{"compound": "RhMn", "space_group": "Pm-3m", "method": "RPA@PBEsol", "remark": "doubtful: it includes the strain energy of another functional's geometry", "E_form [eV/atom]": -0.32}
{"compound": "ZnWV", "space_group": "P3m1", "system": "(11-20) in-plane biaxial strain of +2%", "method": "BEEF-vdW", "volume per atom [Å³/atom]": 15.1}
{"compound": "ZrNbSi₂Bi₂", "space_group": "P4mm", "system": "uniaxially strained by +2.4% along [001]", "method": "PET-MAD-S 1.6 (machine-learned potential)", "elastic strain energy [meV atom⁻¹]": 2.263, "tension-positive uniaxial stress [GPa]": 1.342}
{"compound": "Al₅NiWTa", "space_group": "Pmm2", "method": "MACE-MPA-0 (machine-learned potential)", "lowest zone-center optical phonon frequency (negative if imaginary) [1/cm]": 95.80}
{"compound": "HfNbF6", "space_group": "Fm-3m", "system": "+1% biaxial strain in the (111) plane, other dimensions held", "method": "r2SCAN-L", "electronic DOS in a window of about ±0.2 eV centered on the Fermi energy [states/eV per atom]": 1.435}
{"compound": "CuPtCr₂", "space_group": "P4/mmm", "method": "PBEsol+DMFT", "remark": "doubtful: the run may have ended in a false, metastable or unconverged electronic or spin state", "largest long-lived d-shell local moment in the paramagnetic state [μB]": 2.684, "instantaneous d-shell moment (maximum over sites) [μB]": 3.196}
{"compound": "AsSeBr", "space_group": "P3m1", "method": "OFR2", "remark": "doubtful: it includes the strain energy of another functional's geometry", "E_form [eV/atom]": -0.37}
{"compound": "TaSnTiSe₆", "space_group": "P3m1", "method": "HISS", "computed band gap Eg [eV]": 0.00}